MACE-MPA-0 (machine-learned potential) run on ordered In₀.₄Al₀.₆P₀.₂As₀.₈ (space group No. 8) finished: ΘD (elastic) = 301.0 K
PBEsol run on Ga₅Co₂Ba (space group No. 71) finished: ΘD (elastic) = 311.3 K
PBEsol run on TiAg₂MgS₄ (space group No. 82) finished: ΘD (elastic) = 210.5 K
PBEsol run on CdCuCsS₂ (space group No. 67) finished: ΘD (elastic) = 158.8 K
PBEsol run on Au₃Pd₂La₂ (space group No. 12) finished: ΘD (elastic) = 187.7 K
PBEsol run on IrGaGe2 (space group Cmcm) finished: ΘD (elastic) = 325.5 K
SevenNet-0 (machine-learned potential) run on VNb₃O₈ (space group No. 12) finished: ΘD (elastic) = 310.4 K
r2SCAN run on AuFeSb₄ (space group No. 14) finished: ΘD (elastic) = 247.3 K
PBEsol run on Ti₂Zr₂C₃ (space group No. 12) finished: ΘD (elastic) = 689.6 K
r2SCAN run on Bi₃Mg₄K₂Rb₂Sb (space group No. 107) finished: ΘD (elastic) = 178.0 K
PBEsol run on Mg₆SSe₅ (space group No. 157) finished: ΘD (elastic) = 250.3 K
PET-OMat-S+D3(BJ) (machine-learned potential) run on Cu₂CaSiSe₄ (space group No. 23) finished: ΘD (elastic) = 243.6 K
PBEsol run on AlRh₂Nb (space group No. 123) finished: ΘD (elastic) = 474.2 K
PET-OMat-S (machine-learned potential) run on HgBeS₂ (space group No. 31) finished: ΘD (elastic) = 286.7 K
HSE06 run on GaZnMgAuCa (space group No. 5) finished: ΘD (elastic) = 232.0 K
PBEsol run on OsRh4 (space group C2/m) finished: ΘD (elastic) = 497.8 K